Calculations on Pb4Sn4SeTe7 in R3m (at 3 GPa) with r2SCAN yield a relative volume change of -5.684 %.

Calculations on Hf4Ru3Zn in P4/mmm (at 2 GPa) with r2SCAN yield a relative volume change of -1.081 %.

Calculations on Fe3Co2Al3 in R3m (at 12 GPa) with PBEsol yield a relative volume change of -5.132 %.

Calculations on Sc3TeS2 in P-3m1 (at 1 GPa) with r²SCAN+D3(BJ) yield a relative volume change of -1.766 %.